crystal & case & functional & remark & net s spin on the atom (in its PAW sphere) [electrons] & net p spin on the atom (in its PAW sphere) [electrons] & net d spin on the atom (in its PAW sphere) [electrons] \\
\hline
amorphous InGaZnO4 of low density (5.24 g/cm³) & Ga atom (neighbours O at 1.88, 1.89, 1.90 and 2.04 Å; nearest metal Zn at 3.01 Å; 1.94 Å from the defect) at an O vacancy (charge +1; the missing O was bonded to 1 In, 2 Ga and 1 Zn; nearest metals Ga at 1.8 Å, Ga at 1.9 Å, In at 2.7 Å, Zn at 2.9 Å and Zn at 3.7 Å) & r²SCAN & a learned potential made the glass; this form is never the stable one in HSE06 & 0.011 & 0.021 & 0.010 \\